Simulation summary

HSE06 on r2SCAN geometries predicts that an O atom (of a hydroxyl; neighbours Ga at 1.93 Å (which has 5 O), Ga at 2.11 Å (6 O), In at 2.62 Å (6 O); H at 0.982 Å; 0.98 Å from the defect) at interstitial H (charge +1; as a hydroxyl; nearest metals Ga at 2.4 Å, In at 2.6 Å, Ga at 2.6 Å, In at 2.9 Å and In at 2.9 Å) in amorphous InGaZnO_x (In/Ga/Zn molar ratio 3/1/1) (remark: such values missed their lab check; a learned potential made the glass) has a quadrupole coupling C_Q of ¹⁷O of -4.59 MHz and a field-gradient asymmetry η of 0.89.

r2SCAN-D4//ωB97X-D3(BJ) gives the gas-phase silylation reaction MoO2Br2 + Si2Cl6 → MoO2(SiCl3)Br + SiBrCl3 (remark: not checked against measurements; a species has a lower, rearranged form) a reaction enthalpy at 298 K of 48.4 kJ/mol.

harmonic transition-state theory on optB88-vdW//rev-vdW-DF2 predicts that the surface reaction CNH2_ads → CNH_ads + H_ads on Ti5Si3(0001), Si/Ti termination (remark: the same calculation in rev-vdW-DF2 missed its lab check on barriers; the program warned about an electronic state; an adsorbed atom has sunk below the surface; the barrier may be too low, as DFT didn't follow the whole path) has a log10 of the backward rate constant in s⁻¹ (300 °C, per site at unit coverages) of -8.3.

r2SCAN + harmonic transition-state theory gives a near-interface O vacancy in interface model 3 of SiO2 on Si(001) (2.0 Å into the amorphous SiO2 from interface 1, total charge +1, reaction: among the atoms of Si-H-Si, a step that breaks Si-H and forms Si-Si and O-H) (remark: one path at one site in one model; a more direct path may be much lower; the products have a lower arrangement; only H's modes are counted; no tunnelling; not checked against measurements) a kinetic isotope effect on the reverse rate, hydrogen over deuterium (at 125 °C) of 4.5 and a kinetic isotope effect on the reverse rate, hydrogen over deuterium (at 400 °C) of 2.5.

binary-encounter-Bethe (BEB) theory on G0W0 levels//ωB97X-D3(BJ) gives gaseous GaH2(PH3) (name: dihydrido(phosphine)gallium) (remark: not checked against measurements) an electron-impact ionization rate coefficient (Maxwellian electrons, kT = 2 eV) of 9.7e-16 m³/s, an electron-impact ionization rate coefficient (Maxwellian electrons, kT = 3 eV) of 4.7e-15 m³/s, an electron-impact ionization rate coefficient (Maxwellian electrons, kT = 5 eV) of 2.1e-14 m³/s and an electron-impact ionization rate coefficient (Maxwellian electrons, kT = 10 eV) of 8.5e-14 m³/s.

TASK on r2SCAN geometries gives cubic SrTiO3 (Pm-3m) containing 1.0×10²¹ cm⁻³ substitutional Mo on Ti sites (6.25% site fraction) (periodic array of neutral dopants, at the undoped r2SCAN lattice, site symmetry m-3m, no spin-orbit coupling) (remark: not checked against measurements; another form is close in energy, and other methods may prefer it; its carriers are neither clearly free nor bound; the conduction band edge is ill-defined) a shift on doping of the lowest level into which the conduction band edge splits (majority spin) of -0.600 eV, a spectral weight of the lowest level into which the conduction band edge splits (majority spin) of 44 %, a shift on doping of the second-lowest level into which the conduction band edge splits (majority spin) of 0.082 eV, a spectral weight of the second-lowest level into which the conduction band edge splits (majority spin) of 45 %, a shift on doping of the third-lowest level into which the conduction band edge splits (majority spin) of 0.752 eV and a spectral weight of the third-lowest level into which the conduction band edge splits (majority spin) of 11 %.

HSE06+rVV10 on r2SCAN+rVV10 geometries predicts that single Re atom on free-standing ML 1H-MoS2 with a pair of nearest-neighbour vacant S columns (remark: the same calculation in r2SCAN+rVV10 missed its lab check) has an energy relative to the free atom (at the transition state for passing through) of -4.01 eV.

r²SCAN gives O trapped at a vacancy of W in WN [Pm-3m] (O next to 3 W, host N displaced off the lattice sites, including the vacancy's formation, O taken from O2 gas, removed W referred to the pure element) (remark: not checked against measurements) a solution energy (without zero-point energy) of -0.42 eV and a solution energy (with zero-point energy) of -0.39 eV.